Formula; Case; Method; Remark; Result
near-interface V_Ge in a SiO2/Si0.75Ge0.25(001) stack (Si0.75Ge0.25 strained to the Si lattice); in the Si0.75Ge0.25, 6.1 Å away from interface 2, site bonded to 1 germanium and 3 silicon atoms; hybrid DFT (HSE06); "one site in one model; one charge is only metastable; a nearby site is lower; a lower state of another sort isn't counted; this method missed its lab check"; "vertical transition level relative to the valence band maximum of Si0.75Ge0.25, q = +1 → 0 0.12 eV; E_relax after vertical transition (+1 → 0) 0.14 eV; vertical transition level relative to the valence band maximum of Si0.75Ge0.25, q = 0 → +1 -0.33 eV; E_relax after vertical transition (0 → +1) 0.32 eV; ΔQ (+1/0) 7.7 amu^½ Å"
Ni on Si's site near the interface of pseudomorphic Si0.75Ge0.25 on Si(001); depth 1.9 Å in Si (interface 1), site coordinated by 4 Si; hybrid DFT (HSE06); "one site in one model; one charge is only metastable"; "vertical transition level relative to the valence band maximum of Si0.75Ge0.25, q = +1 → 0 -0.02 eV; E_relax after vertical transition (+1 → 0) 0.14 eV; ΔQ (+1/0) 2.2 amu^½ Å"